| crystal | theory | remark | migration energy of the Si–vacancy pair on W sites along [15̄0] [eV] | Si interstitial(cy) migration barrier along [001] [eV] |
|---|---|---|---|---|
| Si diffusion along the W Σ13(510)[001] symmetric tilt GB (bcc) | DFT (r2SCAN) | this method missed its lab check | 4.81 | 3.67 |